Compound  Space group  System  Method  Remark  κL,a [W/m·K]  Lattice thermal conductivity along the b axis [W/m·K]  Lattice thermal conductivity along the c axis [W/m·K]
Pd₃NiHf₃As₄  #6  calculated at 600 K  r2SCAN meta-GGA  metallic, and in good metals electrons carry most of the heat; the lattice part leaves out scattering by electrons, so may be too high  1.1  1.7  1.5
defect chalcopyrite Ga₂HgTe₄  -  calculated at 600 K  r2SCAN+rVV10  -  0.91  0.91  0.89